DFT results

formula	symmetry	system	functional	remark	direction-averaged lattice thermal conductivity at 300 K from the phonon BTE with a machine-learning interatomic potential [W/mK]	κ$_L$ along the highest-κ$_L$ direction (BTE, MLIP, 300 K) [W/mK]	phonon thermal conductivity κ$_{ph}$ in the direction where it is lowest, from the Boltzmann equation with an ML potential at 300 K [W/mK]	lattice thermal conductivity anisotropy ratio κ$_{max}$/κ$_{min}$ at 300 K (BTE, machine-learned potential)	mean lattice contribution to the thermal conductivity at 300 K with all elements monoisotopic (Boltzmann equation, machine-learnt potential) [W/mK]	κ$_{ph}$(300 K) along a from Boltzmann transport with a machine-learned force field [W/mK]
GdB$_2$C	Pbam	temperature: 300	Boltzmann equation in PET-OMat, on a structure that the potential relaxed and DFT didn't	without scattering by electrons or spins; metallic, and in good metals electrons carry most of the heat; the lattice part leaves out scattering by electrons, so may be too high	43.01	47.03	40.52	1.16	48.25	47.03
ordered Hg$_{0.5}$Zn$_{0.5}$SnSb$_2$	I-4	temperature: 300	Boltzmann equation in PET-MAD, on a structure that the potential relaxed and DFT didn't	without scattering by electrons	3.34	3.43	3.16	1.09	3.37	3.43